- fifth transition state in the aqueous cleavage of the Si-O bond of SiF3-OSi(OH)3 (a cluster model of SiO2) by OH⁻, 6 further explicit waters, etchant at 1 mol/L, associative path; at this point: H transfer: B3LYP-D4/C-PCM d(Si–O) for the bond to the leaving group 1.907 Å, imag. freq. (abs. value) 624 cm^-1
- third transition state in the aqueous cleavage of the Si-O bond of Si(OH)3-OAs(OH)2 (a cluster model of arsenic-doped oxide) by H2F3⁻, 3 further explicit waters, etchant at 1 mol/L, associative path; at this point: Si-O breaks and H transfer: B3LYP-D4/C-PCM d(Si–O) for the bond to the leaving group 2.268 Å, imag. freq. (abs. value) 124 cm^-1
- third transition state in the aqueous cleavage of the Si-O bond of Si-OH at a corner of the cube Si8O12, whose other corners bear H (a cluster model of SiO2) by water, 3 further explicit waters, in pure water, associative path; at this point: 2 H transfers: B3LYP-D4/C-PCM d(Si–O) for the bond to the leaving group 1.785 Å, imag. freq. (abs. value) 687 cm^-1
- initial intermediate in aqueous-phase Si–O bond breaking by H3PO4 in the Si(OH)2F–OSiH3 cluster model of SiO2, 6 further explicit waters, etchant at 1 mol/L, associative path; at this point: adduct: B3LYP-D4/C-PCM d(Si–O) for the bond to the leaving group 1.653 Å
- first TS of the aqueous SiF3-OSiH3 + HF reaction (Si-O bond breaking, cluster model of SiO2), no further explicit waters, etchant at 1 mol/L, associative path; at this point: Si-F forms and H transfer: B3LYP-D4/C-PCM d(Si–O) for the bond to the leaving group 1.688 Å, imag. freq. (abs. value) 1090 cm^-1, Si-F distance (forming bond) 1.970 Å, angle θ between the incipient bond and the bond to the leaving group (LG) 72 deg
- fourth intermediate in the aqueous cleavage of the Si-O bond of SiF3-OAl(OH)2(H2O) (a cluster model of a silicate of Al) by HF with H3O⁺, 3 further explicit waters, etchant at 1 mol/L, its parts already together, associative path; at this point: adduct: B3LYP-D4/C-PCM d(Si–O) for the bond to the leaving group 1.839 Å
- SiF3-OSiH3 cluster model of SiO2 at the fourth transition state of its aqueous Si-O bond cleavage by F⁻, 6 further explicit waters, etchant at 1 mol/L, associative path; at this point: H transfer: B3LYP-D4/C-PCM d(Si–O) for the bond to the leaving group 1.867 Å, imag. freq. (abs. value) 550 cm^-1
- second transition state in the aqueous cleavage of the Si-O bond of Si(CH3)(OH)2-OSiH3 (a cluster model of a low-k organosilicate) by water, 6 further explicit waters, in pure water, associative path; at this point: Si-O breaks: B3LYP-D4/C-PCM d(Si–O) for the bond to the leaving group 2.277 Å, imag. freq. (abs. value) 172 cm^-1
- first activated complex formed when an aqueous OH⁻ ion breaks the silicon–oxygen bond of the SiO2 model compound Si(OH)2F-OSiH3, 4 further explicit waters, etchant at 1 mol/L, associative path; at this point: Si-O forms and 2 H transfers: B3LYP-D4/C-PCM d(Si–O) for the bond to the leaving group 1.653 Å, imag. freq. (abs. value) 125 cm^-1, Si-O distance (forming bond) 2.127 Å, angle θ between the incipient bond and the bond to the leaving group (LG) 84 deg
- first transition state in the aqueous cleavage of the Si-O bond of Si(CH3)(OH)2-OSiH3 (a cluster model of a low-k organosilicate) by acid hydrolysis with H3O⁺, 6 further explicit waters, etchant at 1 mol/L, associative path; at this point: Si-O forms and H transfer: B3LYP-D4/C-PCM d(Si–O) for the bond to the leaving group 1.870 Å, imag. freq. (abs. value) 292 cm^-1, Si-O distance (forming bond) 1.918 Å, angle θ between the incipient bond and the bond to the leaving group (LG) 175 deg
- intermediate in the aqueous cleavage of the Si-O bond of Si(OH)3-OH by acetic acid, 3 further explicit waters, etchant at 1 mol/L, associative path; at this point: adduct: B3LYP-D4/C-PCM d(Si–O) for the bond to the leaving group 1.844 Å
- first intermediate in the aqueous cleavage of the Si-O bond of Si(OH)2-O in the ring Si(OH)2O(SiH2O)3 (a cluster model of SiO2) by H2PO4⁻, 3 further explicit waters, etchant at 1 mol/L, associative path; at this point: adduct: B3LYP-D4/C-PCM d(Si–O) for the bond to the leaving group 1.679 Å
- first transition state in the aqueous cleavage of the Si-O bond of Si(CH2OH)(OH)2-OSiH3 (a cluster model of a low-k film or a silane's monolayer) by HF, 3 further explicit waters, etchant at 1 mol/L, associative path; at this point: Si-F forms: B3LYP-D4/C-PCM d(Si–O) for the bond to the leaving group 1.679 Å, imag. freq. (abs. value) 142 cm^-1, Si-F distance (forming bond) 2.170 Å, angle θ between the incipient bond and the bond to the leaving group (LG) 178 deg
- fifth transition state in the aqueous cleavage of the Si-O bond of SiF3-OAl(OH)2(H2O) (a cluster model of a silicate of Al) by F⁻, 3 further explicit waters, etchant at 1 mol/L, associative path; at this point: Si-O breaks: B3LYP-D4/C-PCM d(Si–O) for the bond to the leaving group 2.937 Å, imag. freq. (abs. value) 73 cm^-1